Q: What does optB88-vdW//rev-vdW-DF2 give for CH3C(O)CHC(CH2)O on Ni(111) (remark: the same calculation in rev-vdW-DF2 missed its lab check)?
A: The formation energy relative to CH4(g), H2O(g) and H2(g) is 4.61 eV.

Task: estimate the HISS result for H interstitial near the amorphous HfO2/amorphous InGa3Zn2O8 interface (6.0 Å into the amorphous HfO2 from interface 2, bonded to 1 O at charge +1, bonded to 2 Hf at charge -1, Fermi level at the VBM of amorphous InGa3Zn2O8, against H2 molecules) (remark: one site in one model; not checked against measurements).
Answer: E^f (q = 0) 2.38 eV and E^f (q = -1) 4.57 eV

Q: What does rev-vdW-DF2 give for CH on Rh(211) (remark: this method missed its lab check)?
A: The formation energy ΔEf with respect to gaseous CH4 and H2 is 0.53 eV.

Task: estimate the r2SCAN result for an O vacancy holding one H in amorphous In-Ga-Zn oxide (In:Ga:Zn = 3:2:1) (mean over sites, Fermi level at the conduction band minimum, against ½O2 and ½H2) (remark: a learned potential made the glass; not checked against measurements; some of its traps are shallow in r2SCAN, and may ionise in a larger cell).
Answer: defect formation energy E^f[X^q] for q = -1 4.91 eV

Q: What does r2SCAN+rVV10//rev-vdW-DF2 give for the Si-terminated (10-11) slab of hexagonal MoSi2 with adsorbed cyclic CH(Si)CHCHCHCH (remark: the same calculation in rev-vdW-DF2 missed its lab check)?
A: The formation energy relative to SiH4(g), CH4(g) and H2(g) is 4.73 eV.

Task: estimate the DD-PBE0 result for an interstitial N2 molecule in amorphous In-Zn oxide (In:Zn = 1:1) (at a site beside a void where it rests at charge 0 as an N2 molecule, with N bonded to In at 2.34 Å, and N bonded to In at 2.52 Å, Fermi level at the conduction band minimum, against N2 gas) (remark: a learned potential made the glass; not checked against measurements; without dispersion; one site in one model).
Answer: defect formation energy E^f[X^q] for q = 0 1.93 eV

Q: What does RPBE//rev-vdW-DF2 give for CH2CHCHCH2O on Ru(10-11) (remark: the same calculation in rev-vdW-DF2 missed its lab check)?
A: The formation energy relative to CH4(g), H2O(g) and H2(g) is 4.28 eV.

Task: estimate the rev-vdW-DF2 result for Ti(CH3C(CH2)CH3)F3 adsorbed on Al-terminated γ-TiAl(110) (remark: this method missed its lab check).
Answer: formation energy taking Ti(s), CH4(g), HF(g) and H2(g) as the reference states -3.41 eV

Task: estimate the RPBE//rev-vdW-DF2 result for Ta(N(CH3)2) adsorbed on N-terminated ε-TaN(10-11) (remark: the same calculation in rev-vdW-DF2 missed its lab check).
Answer: formation energy taking Ta(s), CH4(g), NH3(g) and H2(g) as the reference states 2.07 eV

Q: What does r2SCAN+rVV10//rev-vdW-DF2 give for Ni(acac) adsorbed on Ni/Si-terminated NiSi(010) (axes b < a < c) (acac: acetylacetonate) (remark: the same calculation in rev-vdW-DF2 missed its lab check)?
A: The formation energy taking Ni(s), CH4(g), H2O(g) and H2(g) as the reference states is 3.78 eV.

Task: estimate the HISS result for fluorine interstitial defect in amorphous In-Ga-Zn oxide of metal composition In:Ga:Zn = 3:1:1 (at a site where it rests at charge -1 as a fluoride ion, with F bonded to Zn at 2.13 Å, In at 2.21 Å, Ga at 2.24 Å, Fermi level at the conduction band minimum, against ½F2) (remark: a learned potential made the glass; not checked against measurements; one site in one model).
Answer: defect formation energy E^f[X^q] for q = -1 -3.57 eV

Task: estimate the rev-vdW-DF2 result for CCHC(O)CCHC on Mo(110) (remark: this method missed its lab check).
Answer: formation energy relative to CH4(g), H2O(g) and H2(g) 5.20 eV